Calculated properties

Calculations on tetragonal Al2CuRu (P4/mmm) with DFT-HSE06 yield a density of states within about 0.2 eV of the Fermi energy of 0.201 states/eV per atom and an average vF of 9.911 10⁵ m/s.
Calculations on tetragonal ordered Hf0.5Zr0.5Pt6In (I4/mmm) ((110) in-plane biaxial strain of +4.5%) with DFT-PBEsol yield a calculated bandgap energy of 0.00 eV.
Calculations on hexagonal RuN3O3Br (P63mc) with HSE06+D3 yield a volume of 19.2 Å³ per atom.
Calculations on zinc-blende aluminum nitride with HSE06+BSE yield a refractive index n at 589 nm with electron-hole interaction of 2.270. In the lab, AlN (P63mc) shows a refractive index of 2.11 (at 1550 nm, 300 K).
With SevenNet-l3i5 (machine-learned potential), we obtain for tetragonal ordered CdSn0.5Ge0.5As2 (I-42m) a compression modulus of 50 GPa.
With MACE-MPA-0+D3(BJ) (machine-learned potential), we obtain for tetragonal AlCd2AgTe4 (I-42m) a frequency of the lowest Γ-point optical mode (negative values denote imaginary frequencies) of 24.25 cm^-1.
With PET-OMAD-S (machine-learned potential), we obtain for tetragonal Cd4Sb2S (I4/mmm) a volume of 26.9 Å³ per atom.
Calculations on trigonal AuPd2Te6 (P-31m) ((0001) in-plane biaxial strain of +1.2%) with PET-OMAD-S (machine-learned potential) yield a volume of 24.5 Å³ per atom.
Calculations on orthorhombic MoNb2O8 (Cmm2) ((001) in-plane biaxial strain of +3%) with DFT-PBEsol (remark: doubtful: two programs disagree under PBEsol) yield a strain energy of 35.30 meV atom⁻¹.
Calculations on tetragonal NiPtFeMn (P4mm) with MACE-MPA-0 (machine-learned potential) (remark: not the ground state) yield a formation energy per atom of -0.11 eV per atom.
Calculations on tetragonal AlCr8 (I4/mmm) with DFT-r2SCAN (remark: doubtful: it includes the strain energy of another functional's geometry) yield a formation energy per atom of 0.22 eV per atom.
With DFT-r2SCAN, we obtain for monoclinic SnHgCuAgSe4 (C2) a volume of 26.4 Å³ per atom.
With vdW-DF, we obtain for monoclinic CAsF5N2OS2 (P21/c) a calculated direct band gap of 2.521 eV.
Calculations on Co2AuSn (P4/mmm) (+1% biaxial strain in the (100) plane) with MVS yield a magnetic moment per atom of 0.65 μB/atom.
With DFT-r2SCAN, we obtain for orthorhombic NiCo4 (Immm) a maximum first-shell bond length around cobalt of 2.502 angstrom.
With DFT (LDA), we obtain for cubic Ti3Si (Fm-3m) a volume of 14.5 Å³ per atom.
With r²SCAN+rVV10, we obtain for rhombohedral Tl2SrAs2 (R-3m) a density of states within about 0.2 eV of the Fermi energy of 0.051 states/eV per atom.
With r²SCAN+rVV10, we obtain for Hf2VS2Se4 (P-3m1) (-1.6% uniaxial strain along [0001]) a magnetic moment per atom of 0.12 μB/atom.
With BLYP, we obtain for tetragonal CuPdLa2Sb2O2 (P-4m2) (remark: doubtful: it includes the strain energy of another functional's geometry) a formation energy per atom of -1.78 eV per atom.
With DFT-HSE06, we obtain for Rb2SnH5F (I4mm) a volume of 18.0 Å³ per atom.
Calculations on Nb2Fe3Co (R-3m) with DFT-PBEsol yield a density of states within about 0.2 eV of the Fermi energy of 1.276 states/eV per atom, a spin polarisation of the electronic states near the Fermi level of 2.52 % and a largest local spin magnetic moment μ_spin of 1.172 Bohr magnetons.
Calculations on triclinic C8H5IN2O6 (P-1) with r²SCAN+D3(BJ) yield a formation energy per atom of -0.23 eV per atom.
Calculations on Pt3AuSn8 (R-3) with revTPSS yield a density of states within about 0.4 eV of the Fermi energy of 0.492 states/eV per atom.
With PET-OMat-S (machine-learned potential), we obtain for monoclinic ordered CdS0.25Se0.25Te0.5 (C2/m) a modulus of rigidity (Hill average) of 22.23 GPa, a Young's modulus (Voigt–Reuss–Hill average) of 58.38 GPa, a polycrystalline Poisson's ratio ν (Hill average) of 0.313, a longitudinal wave velocity of the polycrystalline aggregate of 3.509 km/s, a polycrystalline shear wave velocity of 1.831 km/s and a Debye temperature derived from elastic moduli of 207.1 K.
Calculations on monoclinic CuGeF4 (C2/c) with DFT-r2SCAN yield a volume of 13.5 Å³ per atom.
With DFT-PBEsol, we obtain for triclinic Co3MoSiGe3 (P1) (at a pressure of 7.5 GPa) a density of states within about 0.2 eV of the Fermi energy of 0.801 states/eV per atom.
With DFT-r2SCAN, we obtain for monoclinic InB3P3As (Cm) a crystallographic density Dx of 4.243 g/cc, a mean nearest-neighbor separation of 2.070 angstrom, a lattice parameter a of 12.99 angstrom, a lattice parameter b of 3.442 angstrom, a c lattice constant of 6.138 angstrom and a conventional unit cell angle β of 116.0 degrees.
Calculations on a 2D sheet of ordered GeSe0.5Te0.5 (uniaxial strain of +3% parallel to the shortest primitive vector) with GW (G₀W₀@r²SCAN) yield a calculated bandgap energy of 0.99 eV.
Calculations on CrRu5 (Cmmm) with DFT-r2SCAN yield a density of states within about 0.2 eV of the Fermi energy of 1.155 states/eV per atom.
Calculations on ZrPt2Se5Te (Cm) with r²SCAN+rVV10 yield a volume of 24.4 Å³ per atom.
Calculations on tetragonal Al3Rh2Fe (P4/mmm) (shear strain of +5.4% between the [100] and [001] directions) with DFT-HSE06 yield a calculated bandgap energy of 0.00 eV.
With DFT-r2SCAN, we obtain for PdAl3Bi3 (I4mm) a volume of 22.6 Å³ per atom.